(11-20)-oriented HfZrN2 surface (P-6m2, No. 187), 9.5-Å-thick slab / r2SCAN meta-GGA / density of states within about 0.2 eV of the Fermi level: 0.458 states/eV per atom
HfTa2O6 (P-3m1, No. 164) / RPBE / density of states within about 0.2 eV of the Fermi level: 0.323 states/eV per atom